Mg4TiN4 in Cmcm, temperature: 900, carriers: holes, doping: 19; r2SCAN meta-GGA; AMSET p-type PF_best/PF_worst at 900 K and the optimal doping for the best axis 2.8; figure of merit zT at 900 K and optimal hole doping, using an assumed value of κl 0.50; deformation potential E_def of the valence band 3.6 eV; optical dielectric constant (AMSET input) 5.2; static relative permittivity supplied to AMSET 11.8; effective energy of the polar optical phonons 81 meV
MgHgSi2P4 in I-4, temperature: 900, carriers: holes, doping: 19; r2SCAN meta-GGA; AMSET p-type PF_best/PF_worst at 900 K and the optimal doping for the best axis 1.2; figure of merit zT at 900 K and optimal hole doping, using an assumed value of κl 1.55; deformation potential E_def of the valence band 1.4 eV; optical dielectric constant (AMSET input) 9.7; static relative permittivity supplied to AMSET 12.7; effective energy of the polar optical phonons 34 meV